Computed values

Cd2Hg2ZnS5 [R3m], +0.75% biaxial strain in the (0001) plane
functional: HSE
volume: 24.8 Å³/atom

CrSe2 [Pa-3]
functional: r²SCAN
net magnetic moment: 0.72 μB/atom

Sm$_{6}$ZnCu$_{2}$Al$_{3}$ [Cmmm]
functional: HSE
density of states within about 0.4 eV of the Fermi level: 0.802 states/eV per atom
spin polarisation near the Fermi level: 34.23 %
largest spin moment on one atom: 5.837 μB

LuTaSe4 [P2/c]
functional: PET-MAD-S 1.6 (machine-learned potential)
volume: 24.4 Å³/atom

ScGaAl$_{2}$N$_{4}$ [P3m1]
functional: HSE06+BSE
binding energy of the lowest direct exciton: 0.347 eV
energy of the lowest bright exciton: 3.918 eV
refractive index at 589 nm with excitons: 2.420

Sn$_{2}$SiS$_{2}$Se$_{4}$ [P3m1], pressurized to 3 GPa
functional: DFT-LDA
lowest optical phonon at the zone centre (negative if imaginary): 30.58 cm⁻¹

CaY$_{2}$Cu [P4/mmm]
functional: GGA-PBEsol
resistivity times mean free path, ρλ (mean over directions): 17.72 10⁻¹⁶ Ω m²
resistivity times mean free path, ρλ (in the basal plane): 16.79 10⁻¹⁶ Ω m²
resistivity times mean free path, ρλ (along c): 19.93 10⁻¹⁶ Ω m²
Poisson's ratio (Hill average): 0.288
longitudinal speed of sound in a polycrystal: 4.015 km/s
transverse speed of sound in a polycrystal: 2.191 km/s

BaCaGe$_{4}$O$_{10}$ [P1]
functional: r²SCAN
formation energy: -2.22 eV/atom

CoAg5 [P4/mmm]
functional: r2SCAN+rVV10
formation energy: 0.17 eV/atom

RbCd$_{5}$ [P6/mmm]
functional: GGA-PBEsol
volume: 26.3 Å³/atom

In2GaP3 [I-4m2], at 2 GPa
functional: r²SCAN
volume: 23.2 Å³/atom

InBPSb [R3m]
functional: MACE-MPA-0+D3(BJ) (machine-learned potential)
remark: without LO-TO splitting
highest zone-center phonon frequency: 548 cm-1

IrRh$_{2}$Pt [I$\bar{4}$m2]
functional: r2SCAN+SOC
density of states within about 0.2 eV of the Fermi level: 1.237 states/eV per atom
mean Fermi velocity: 3.879 10⁵ m/s

CaInI$_{3}$ [Cmcm]
functional: GGA-PBEsol
remark: without LO-TO splitting
highest zone-center phonon frequency: 191 cm-1

Mg2BeHgZn2Te3S3 [P1, #1]
functional: r²SCAN
mean electronic relative permittivity: 6.433
long-wavelength refractive index (mean over directions): 2.536

SrAuSi [P6$_{3}$/mmc]
functional: MACE-MPA-0 (machine-learned potential)
elastic constant C44: 29.02 GPa
Poisson's ratio (Hill average): 0.270
longitudinal speed of sound in a polycrystal: 3.640 km/s
transverse speed of sound in a polycrystal: 2.044 km/s
elastic Debye temperature: 232.3 K